Calculated properties

At the r2SCAN+rVV10 level, substitutional vanadium on the Pb site in B1 PbTe (1 out of 16) shows a total magnetic moment per cell of 3 μ_B and a largest local magnetic moment (spin contribution) of 2.837 μ_B.

According to PBE0, substitutional Ni on the Zn site (site 2 of 3) in 6H-ZnS (1 out of 18) has a total magnetic moment per cell of 2 μ_B and a largest local magnetic moment (spin contribution) of 1.461 μ_B.

At the HSE06 level, a neutral missing As atom (site 1 of 3) in Ga4BAs3Sb2 [R3m, rhombohedral] (40-atom supercell) (remark: doubtful) shows a total magnetic moment per cell of 0.500 μ_B and a largest local magnetic moment (spin contribution) of 0.122 μ_B.

At the optPBE-vdW level, As substituting for Te (site 1 of 2) in Ag2Ga2STe3 [C2] (1 in 12) (remark: doubtful: the moment doesn't fit the electron count, so bands are partly filled on this k-mesh) shows a total magnetic moment per cell of 0.889 μ_B and a largest local magnetic moment (spin contribution) of 0.182 μ_B.

At the PBEsol level, substitutional Br on the F site (site 1 of 5) in NaHf2VF11 [C2/m, monoclinic] (1 out of 22) shows a total magnetic moment per cell of 6 μ_B and a largest local magnetic moment (spin contribution) of 2.345 μ_B.

At the r2SCAN+D3(BJ) level, the neutral H interstitial in CaOBr [C2/m, monoclinic] (24-atom supercell) shows a total magnetic moment per cell of 0.982 μ_B and a largest local magnetic moment (spin contribution) of 0.081 μ_B.

According to LDA, a neutral Ge vacancy in SrGeN2 [P21/c] (32-atom cell) has a total magnetic moment per cell of 4.001 μ_B and a largest local magnetic moment (spin contribution) of 0.599 μ_B.

According to AM05, substitutional Mn on the Hg site in metacinnabar (HgS) (1 out of 16) has a total magnetic moment per cell of 4.927 μ_B and a largest local magnetic moment (spin contribution) of 4.145 μ_B.

According to r2SCAN, a neutral P vacancy in GaPSSe3 [P1] (36-atom cell) has a total magnetic moment per cell of 1 μ_B and a largest local magnetic moment (spin contribution) of 0.229 μ_B.

At the r2SCAN+D4 level, a neutral Ga-on-As antisite (next to 1 Al and 3 Ga) in Ga3AlAs2Sb2 [P1] (32-atom cell) (remark: doubtful: the moment doesn't fit the electron count, so bands are partly filled on this k-mesh) shows a total magnetic moment per cell of 0.845 μ_B and a largest local magnetic moment (spin contribution) of 0.117 μ_B.

At the r2SCAN+rVV10 level, neutral antisite Ta on the Mn sublattice (6-fold site) in Mn2InTaO6 [R3, rhombohedral] (40-atom supercell) (remark: doubtful: the moment doesn't fit the electron count, so bands are partly filled on this k-mesh) shows a total magnetic moment per cell of 4.188 μ_B and a largest local magnetic moment (spin contribution) of 4.263 μ_B.

According to HLE17, substitutional Cr on the Si site (site 3 of 3) in SrSiO3 [P-1, triclinic] (1 out of 6) has a total magnetic moment per cell of 2.002 μ_B and a largest local magnetic moment (spin contribution) of 1.916 μ_B.

At the DD-RSH-CAM level, the neutral F interstitial in ZnTiN2 [I-42d, tetragonal] (40-atom supercell) (remark: doubtful) shows a total magnetic moment per cell of 1 μ_B.

At the optB88-vdW level, a neutral missing Ta atom in 6H-Ba3SrTa2O9 (30-atom supercell) (remark: doubtful: the cell, or its vacuum, may be too small for this result) shows a total magnetic moment per cell of 1 μ_B and a largest local magnetic moment (spin contribution) of 0.302 μ_B.

According to HSE06, substitutional Bi on the vanadium site in Zr3VN4 [R-3m, rhombohedral] (1 out of 4) has a total magnetic moment per cell of 7.324 μ_B and a largest local magnetic moment (spin contribution) of 2.070 μ_B.

At the r2SCAN level, substitutional Zn on the Tl site (6-fold site) in Cs2Tl3Br5 [C2/m, monoclinic] (1 out of 9) shows a total magnetic moment per cell of 1 μ_B and a largest local magnetic moment (spin contribution) of 0.139 μ_B.

According to v2-sregTM, substitutional Y on the Sr site in Ba2SrB2O6 [R-3m, rhombohedral] (1 out of 4) (remark: doubtful) has a total magnetic moment per cell of 0.193 μ_B and a largest local magnetic moment (spin contribution) of 0.004 μ_B.

At the PBEsol level, substitutional Sn on the Sb site in Al2PSb [I-42d, tetragonal] (1 out of 16) (remark: doubtful: the moment doesn't fit the electron count, so bands are partly filled on this k-mesh) shows a total magnetic moment per cell of 0.746 μ_B and a largest local magnetic moment (spin contribution) of 0.105 μ_B.

According to HSE06, substitutional S on the Cl site (2-fold site) in Cd3AsCl2Br [Pm, monoclinic] (1 out of 8) (remark: doubtful) has a total magnetic moment per cell of 0.000 μ_B and a largest local magnetic moment (spin contribution) of 0.000 μ_B.

According to vdW-DF2, substitutional Sb on the Al site in Mn2CoAl [F-43m, cubic] (doped with 25% antimony) (remark: doubtful: the moment doesn't fit the electron count, so bands are partly filled on this k-mesh) has a total magnetic moment per cell of 29.25 μ_B and a largest local magnetic moment (spin contribution) of 3.403 μ_B.

At the WC level, Mg7BiTe8 [P-4m2, tetragonal] (two solute atoms far from each other) (remark: doubtful: the moment doesn't fit the electron count, so bands are partly filled on this k-mesh) shows a total magnetic moment per cell of 1.768 μ_B and a largest local magnetic moment (spin contribution) of 0.487 μ_B.

At the MVS level, substitutional P on the O site (6-fold site) in Sr6ZrO8 [Fm-3m, cubic] (doped with 6.25% phosphorus) shows a total magnetic moment per cell of 0.990 μ_B and a largest local magnetic moment (spin contribution) of 0.325 μ_B.

According to OFR2, substitutional Sb on the S site (site 2 of 3) in Zn6S3Se2Te [Cm, monoclinic] (1 out of 9) (remark: doubtful: the moment doesn't fit the electron count, so bands are partly filled on this k-mesh) has a total magnetic moment per cell of 0.867 μ_B and a largest local magnetic moment (spin contribution) of 0.192 μ_B.

At the optB88-vdW level, substitutional Bi on the Se site in Ba3In2O5Se [P4/mmm, tetragonal] (1 out of 4) (remark: doubtful) shows a total magnetic moment per cell of 0.257 μ_B and a largest local magnetic moment (spin contribution) of 0.136 μ_B.